compound, symmetry, case, theory, remark, result
Fe3Ni5, P4/mmm, at the lattice parameters of Pt3Ni5, r²SCAN, -, net magnetic moment 1.6 μB/atom
Zr8Rh, I4/mmm, -, GGA-PBEsol, doubtful, density of states within about 0.2 eV of the Fermi level 1.388 states/eV per atom
K2InH5, P4/mmm, -, r²SCAN, -, formation energy -0.1 eV/atom
ZnAl2HfN4, Pm, -, MACE-MPA-0+D3(BJ) (machine-learned potential), -, shear modulus (Hill average) 79.62 GPa; Young's modulus (Hill average) 207.1 GPa; Poisson's ratio (Hill average) 0.300; longitudinal speed of sound in a polycrystal 6.722 km/s; transverse speed of sound in a polycrystal 3.590 km/s; elastic Debye temperature 523.1 K